Computed values

Compound & Space group & Theory & Remark & Largest local spin magnetic moment μ$_{spin}$ [μ_B] \\
\hline
Pb$_{13}$SbSn$_2$S$_{16}$ & P1, #1 & HSE06 & doubtful & 0.001 \\
Ce2CuO4 & I4/mmm & PBEsol & - & 0.617 \\